First-principles data

Compound; Symmetry; Method; Bulk modulus [GPa]
C12H16N6O10; P-1; r2SCAN+rVV10; 32
Pb2PtO6; Pnnm; r2SCAN meta-GGA; 105
Rb4Au2O; I4/mmm; r2SCAN meta-GGA; 14
MoMnCo2; P4/mmm; r2SCAN meta-GGA; 201
Pd3CuAg2; P-3m1; r2SCAN meta-GGA; 151
Nb3Mo13; Pm-3m; r2SCAN meta-GGA; 256
C14H28CoN2O12; P-1; r2SCAN+U+rVV10; 17
Sr2YGaCr2O7; Ima2; r2SCAN+U; 111
WFe2B4; Immm; r2SCAN meta-GGA; 270
SmPt2Si2; P4/nmm; r2SCAN meta-GGA; 165
Tb4RhIn; F-43m; r2SCAN meta-GGA; 65
YbZnIn; P6_3/mmc; r2SCAN meta-GGA; 54
SrCaOTe; P4/nmm; r2SCAN meta-GGA; 51
Y6CO2N3; C2/m; r2SCAN meta-GGA; 159
Mg30CoAlO32; P4/mmm; r2SCAN+U; 168
Ir2GeSi; P2_1/c; r2SCAN meta-GGA; 208